First-principles data

We ran r²SCAN on a neutral Nb-on-Ta antisite (site 2 of 2) in TiTa2NbC4 [R3m] (32-atom cell, from the pure elements) and found that its energy of formation is 0.14 eV.
We ran GGA-PBEsol on hexagonal potassium antimonide [P63/mmc, No. 194] and found that its calculated band gap Eg is 0.45 eV. In the lab, it shows a band gap of 1.1 eV (hexagonal, n-type photocathode).
When the neutral Se vacancy (site 2 of 2) in trigonal Mg2Cd4S3Se3 [P-3m1, No. 164] (relative to the pure elements, supercell of 36 atoms) is calculated with MS2 (remark: doubtful: it includes the strain energy of another functional's geometry), the energy of formation is 2.30 eV.
When the (010) surface of CoNiB2 [Amm2] (8.6 Å film) is calculated with GGA-PBE, the density of states within about 0.2 eV of the Fermi energy is 0.514 states/eV per atom.